crystal, case, theory, ZPE correction to the adsorption energy of the unreacted adsorbed state [eV], change in the product's energy relative to the separated reactants on including ZPE [eV]
unpassivated Si(100) p(2×2) surface with buckled dimers, "reaction AlMe2(OiPr) → AlMe(OiPr)* + Me* (dissociative adsorption), 1.18 nm² surface cell", r2SCAN+rVV10, 0.04, 0.07